Simulation summary

Q: What does HSE06 with spin-orbit coupling where it matters, over all directions give for Ga4SiO8 in C2/m?
A: The electron effective mass is 0.33 m_e.

Task: estimate the r²SCAN+rVV10 result for P63/mmc Ti2AlN(0001) on P63/mmc LiO(0001) (remark: this method failed a lab check: work of separation).
Answer: work of separation 10.7 J/m²

Task: estimate the r²SCAN+rVV10 result for the tetragonal Ta3B2 (110)/orthorhombic NdRhO3 (100) interface (remark: this method failed a lab check: work of separation).
Answer: work of separation 5.11 J/m²

Task: estimate the HSE06 + SOC result for Al0.4375Ga0.5625As0.75P0.25/Ge on AlAs0.75P0.25(110) (remark: this method failed a lab check: barrier for electrons).
Answer: electron barrier from the first layer into the second -0.296 eV

Q: What does DFT-r2SCAN give for Sr2Hf7O16 in #148?
A: The magnetic moment is 0.00 μB/atom.

Task: estimate the DFT-r2SCAN result for the NbPt/amorphous HfSiO4 interface (remark: a learned potential made the glass; this method failed a lab check: effective work function on HfO₂).
Answer: effective work function 4.25 eV

Q: What does derived from HSE06 and from an estimate of the branch point (r²SCAN) give for ordered Ge0.125Si0.875 in #160?
A: The shifted height of the branch point above the conduction-band bottom is -1.032 eV.

Task: estimate the r²SCAN+rVV10 result for the cubic ZrO2 (110)/rock-salt KI (110) interface, fit 4.
Answer: work of separation 0.450 J/m², shortest distance across 2.51 Å and interface dipole -0.160 eV

Task: estimate the r²SCAN+rVV10 result for CuPd (110) in contact with NaF (001).
Answer: spacing 2.67 Å

Task: estimate the DFT-r2SCAN result for the AuZr/amorphous HfSiO4 interface (remark: a learned potential made the glass; this method failed a lab check: effective work function on HfO₂).
Answer: effective work function 4.02 eV

Q: What does r²SCAN+rVV10 with HSE06 band edges give for P-4m2 CdZnTe2(100) [zincblende (110)] on F-43m GaN(110)?
A: The valence offset (film less substrate) is 1.30 eV and the conduction offset (film less substrate) is -0.175 eV.

Task: estimate the r²SCAN+rVV10 result for the hexagonal AlB2 (0001)/trigonal BeF2 (10-10) interface (remark: this method failed a lab check: work of separation).
Answer: work of separation 0.414 J/m²

Q: What does r²SCAN+rVV10 with HSE06 band edges give for the 2D heterostructure InSe/GaS?
A: The electron barrier from the lower sheet into the upper is -0.528 eV.

Q: What does r²SCAN+rVV10 with HSE06 band edges give for cubic PbS (110) on an orthorhombic Sr2SnS4 (100) substrate?
A: The valence offset (film less substrate) is 1.97 eV and the conduction offset (film less substrate) is -1.17 eV.

Q: What does r²SCAN+rVV10 give for the hexagonal AuSn (10-11)/cubic BeSe (110) interface (remark: this method failed a lab check: work of separation)?
A: The work of separation is 0.418 J/m².

Task: estimate the TASK result for ZnIn2SnO6 in #73.
Answer: calculated excess of the least direct gap over the band gap in TASK 0.00 eV